{"formula": "PtCaGe", "sg": "#62", "case": "crystal structure from r2SCAN, cell edges b, a, c in order of increasing length", "xc": "r2SCAN + Boltzmann transport with a constant relaxation time", "remark": "this method missed its lab check on Hall coefficients for a constant mean free path; a component's sign depends on the scattering that is assumed", "initial slope dρ_H/dB of the ordinary Hall resistivity for B ∥ a at 295 K (negative if electron-like) [×10⁻¹⁰ m³/C]": 5.71, "ordinary Hall coefficient R0 at 295 K in a weak field parallel to b (negative for electron-like carriers) [×10⁻¹⁰ m³/C]": -1.07, "normal Hall coefficient at 295 K in a weak magnetic field parallel to c (negative for n-type conduction) [×10⁻¹⁰ m³/C]": 0.097, "direction-averaged ordinary low-field Hall coefficient RH at 295 K (negative for electrons) [×10⁻¹⁰ m³/C]": 1.58}
{"formula": "Pt2B", "sg": "P63/mmc", "case": "r2SCAN structure", "xc": "r2SCAN + spin-orbit coupling + Boltzmann transport with a constant relaxation time", "remark": "the same calculation in r2SCAN missed its lab check on Hall coefficients for a constant mean free path; the lattice has imaginary phonons at 295 K in one or more functionals", "initial slope dρ_H/dB of the ordinary Hall resistivity for B ∥ a at 295 K (negative if electron-like) [×10⁻¹⁰ m³/C]": 0.197, "normal Hall coefficient at 295 K in a weak magnetic field parallel to c (negative for n-type conduction) [×10⁻¹⁰ m³/C]": 0.652, "direction-averaged ordinary low-field Hall coefficient RH at 295 K (negative for electrons) [×10⁻¹⁰ m³/C]": 0.349}
{"formula": "PdBaSi₃", "sg": "#107", "case": "DFT-r2SCAN optimised crystal structure", "xc": "r2SCAN + Boltzmann transport with a constant relaxation time", "remark": "this method missed its lab check on Hall coefficients for a constant mean free path", "initial slope dρ_H/dB of the ordinary Hall resistivity for B ∥ a at 295 K (negative if electron-like) [×10⁻¹⁰ m³/C]": 2.06, "normal Hall coefficient at 295 K in a weak magnetic field parallel to c (negative for n-type conduction) [×10⁻¹⁰ m³/C]": 2.89, "direction-averaged ordinary low-field Hall coefficient RH at 295 K (negative for electrons) [×10⁻¹⁰ m³/C]": 2.34}
{"formula": "CdHg₂", "sg": "#139", "case": "DFT-r2SCAN optimised crystal structure", "xc": "r2SCAN + Boltzmann transport with a constant mean free path", "remark": "this method missed its lab check; the lattice has imaginary phonons at 295 K in one or more functionals; the mean Hall coefficient's sign depends on the scattering that is assumed; the bands' parts of the mean Hall coefficient nearly cancel, so unequal scattering could change even its sign", "initial slope dρ_H/dB of the ordinary Hall resistivity for B ∥ a at 295 K (negative if electron-like) [×10⁻¹⁰ m³/C]": 0.535, "normal Hall coefficient at 295 K in a weak magnetic field parallel to c (negative for n-type conduction) [×10⁻¹⁰ m³/C]": 0.331, "direction-averaged ordinary low-field Hall coefficient RH at 295 K (negative for electrons) [×10⁻¹⁰ m³/C]": 0.467}
{"formula": "Cu3Au-type PbPd₃", "case": "DFT-r2SCAN optimised crystal structure", "xc": "LAK + Boltzmann transport with a constant mean free path", "remark": "the same calculation in r2SCAN missed its lab check", "weak-field ordinary Hall coefficient at 295 K [×10⁻¹⁰ m³/C]": 43.2}
{"formula": "L10 IrNb", "case": "DFT-r2SCAN optimised crystal structure", "xc": "HSE06 + Boltzmann transport with a constant mean free path", "remark": "the same calculation in r2SCAN missed its lab check; the lattice has imaginary phonons at 295 K in one or more functionals", "initial slope dρ_H/dB of the ordinary Hall resistivity for B ∥ a at 295 K (negative if electron-like) [×10⁻¹⁰ m³/C]": 0.929, "normal Hall coefficient at 295 K in a weak magnetic field parallel to c (negative for n-type conduction) [×10⁻¹⁰ m³/C]": 0.309, "direction-averaged ordinary low-field Hall coefficient RH at 295 K (negative for electrons) [×10⁻¹⁰ m³/C]": 0.722}
{"formula": "rock-salt yttrium arsenide", "xc": "PBEsol + Boltzmann transport with electron-phonon scattering", "remark": "the same calculation in r2SCAN missed its lab check on Hall coefficients for a constant mean free path; may not be converged; the functionals disagree on the Hall coefficient's sign", "weak-field ordinary Hall coefficient at 295 K [×10⁻¹⁰ m³/C]": 1.55, "phonon-limited Hall mobility μH at 295 K [cm² V⁻¹ s⁻¹]": 7.5}
{"formula": "Cu₂YSi₂", "sg": "#139", "case": "DFT-r2SCAN optimised crystal structure", "xc": "HSE06 + Boltzmann transport with a constant relaxation time", "remark": "the same calculation in r2SCAN missed its lab check on Hall coefficients for a constant mean free path", "initial slope dρ_H/dB of the ordinary Hall resistivity for B ∥ a at 295 K (negative if electron-like) [×10⁻¹⁰ m³/C]": 1.63, "normal Hall coefficient at 295 K in a weak magnetic field parallel to c (negative for n-type conduction) [×10⁻¹⁰ m³/C]": 0.492, "direction-averaged ordinary low-field Hall coefficient RH at 295 K (negative for electrons) [×10⁻¹⁰ m³/C]": 1.25}
{"formula": "IrCaSi₃", "sg": "#107", "case": "DFT-r2SCAN optimised crystal structure", "xc": "HSE06 + Boltzmann transport with a constant mean free path", "remark": "the same calculation in r2SCAN missed its lab check", "initial slope dρ_H/dB of the ordinary Hall resistivity for B ∥ a at 295 K (negative if electron-like) [×10⁻¹⁰ m³/C]": 3.65, "normal Hall coefficient at 295 K in a weak magnetic field parallel to c (negative for n-type conduction) [×10⁻¹⁰ m³/C]": -0.112, "direction-averaged ordinary low-field Hall coefficient RH at 295 K (negative for electrons) [×10⁻¹⁰ m³/C]": 2.40}
{"formula": "LaMgRh", "sg": "Pnma", "case": "r2SCAN structure, axes b < a < c", "xc": "r2SCAN + Boltzmann transport with a constant mean free path", "remark": "this method missed its lab check; so anisotropic that a polycrystal's value can lie far from the mean", "initial slope dρ_H/dB of the ordinary Hall resistivity for B ∥ a at 295 K (negative if electron-like) [×10⁻¹⁰ m³/C]": -4.75, "ordinary Hall coefficient R0 at 295 K in a weak field parallel to b (negative for electron-like carriers) [×10⁻¹⁰ m³/C]": -4.49, "normal Hall coefficient at 295 K in a weak magnetic field parallel to c (negative for n-type conduction) [×10⁻¹⁰ m³/C]": 0.559, "direction-averaged ordinary low-field Hall coefficient RH at 295 K (negative for electrons) [×10⁻¹⁰ m³/C]": -2.90}
{"formula": "hexagonal Laves phase Al₂Hf", "case": "DFT-r2SCAN optimised crystal structure", "xc": "HSE06 + Boltzmann transport with a constant mean free path", "remark": "the same calculation in r2SCAN missed its lab check; a component's sign depends on the scattering that is assumed", "initial slope dρ_H/dB of the ordinary Hall resistivity for B ∥ a at 295 K (negative if electron-like) [×10⁻¹⁰ m³/C]": 16.6, "normal Hall coefficient at 295 K in a weak magnetic field parallel to c (negative for n-type conduction) [×10⁻¹⁰ m³/C]": 0.139, "direction-averaged ordinary low-field Hall coefficient RH at 295 K (negative for electrons) [×10⁻¹⁰ m³/C]": 11.1}
{"formula": "hexagonal tantalum diboride", "xc": "r2SCAN + Boltzmann transport with electron-phonon scattering", "remark": "this method missed its lab check on Hall coefficients for a constant mean free path", "initial slope dρ_H/dB of the ordinary Hall resistivity for B ∥ a at 295 K (negative if electron-like) [×10⁻¹⁰ m³/C]": -1.03, "normal Hall coefficient at 295 K in a weak magnetic field parallel to c (negative for n-type conduction) [×10⁻¹⁰ m³/C]": -1.04, "direction-averaged ordinary low-field Hall coefficient RH at 295 K (negative for electrons) [×10⁻¹⁰ m³/C]": -1.03, "lattice-scattering-limited Hall mobility at 295 K based on averages over directions [cm² V⁻¹ s⁻¹]": 9.0}